First-principles data

[LDA on rescaled PBEsol geometries] Rh (space group Fm-3m), kink in the B step (close-packed, with a triangular microfacet) on the (111) surface, unreconstructed, from the vicinal (9 11 5) surface with kinks 6.7 Å apart and terraces 7.7 Å wide (remark: the same calculation in r2SCAN+rVV10 missed its lab check): kink energy = 303 meV, inverse linear density of thermal kinks estimated at 25 °C with no kink–kink interaction = 18000 nm, inverse linear density of thermal kinks estimated at 200 °C with no kink–kink interaction = 230 nm, inverse linear density of thermal kinks estimated at 400 °C with no kink–kink interaction = 25 nm